Simulation summary

| Compound | Case | Functional | Quadrupole coupling eQVzz/h of ⁶⁷Zn [MHz] | Net spin on the atom (in its Voronoi cell) [electrons] |
|---|---|---|---|---|
| zinc oxide (ZnO) | N at the O position paired with In at the Zn position, charge +1, spin 1/2, about C1 symmetry, nucleus: Zn with 3 O at 1.96 to 1.99 Å and 1 N at 1.98 Å, 1.98 Å from the atom with the most spin | r2SCAN on HSE06 geometries | 9.56 | 0.023 |